Compound & Space group & Functional & Volume [Å³ per atom] \\
\hline
B2 AlCo & Pm$\bar{3}$m, No. 221 & PET-OMat-S (machine-learned potential) & 12 \\
LaRhSi3 & Fmm2 & r²SCAN+rVV10 & 18 \\
AuAg$_{3}$Ca$_{4}$Sb$_{4}$ & Imm2, No. 44 & DFT (r2SCAN) & 26 \\
Sn4ZnTe5 & I4 & PET-OMat-S (machine-learned potential) & 32 \\